Simulation summary

NbAu<sub>3</sub> (P4/nmm) / DFT-HSE06 / enthalpy of formation: 0.0 eV atom⁻¹